At the r2SCAN level, LuCuAsO in P4/nmm shows a calculated band gap of 0.00 eV.